Q: What does HISS give for an O vacancy near the interface of SiO2 on the (0001) and (000-1) faces of 4H-SiC (depth 2.6 Å from interface 1 into amorphous SiO2, 4H-SiC Si face (0001), site bonded to 2 Si) (remark: one site in one model; a metastable level in HSE06; the carrier is trapped on other atoms nearby; the same calculation in HSE06 missed its lab check)?
A: The thermodynamic transition level ε(+1/0) relative to the 4H-SiC valence band maximum is 0.56 eV.